First-principles data

With DFT-HSE06, we obtain for Li4Ba2SrCaP4 in C2/m a computed direct band gap of 1.686 eV.
With DFT-PBEsol, we obtain for Ga4Al3InAs6Sb2 in Cm a computed direct band gap of 0.204 eV.
With DFT-r2SCAN, we obtain for MgHfTiO5 in Cmc21 ((001) biaxial strain, ε = +1.6%) a computed direct band gap of 3.667 eV.
With r2SCAN+D3(BJ), we obtain for Hf3PtSe8 in P1 a computed direct band gap of 0.685 eV.